At the SCAN level, ordered In0.4Al0.6As0.8Sb0.2 (#119) (remark: doubtful: it includes the strain energy of another functional's geometry) shows a formation energy of -0.39 eV per atom.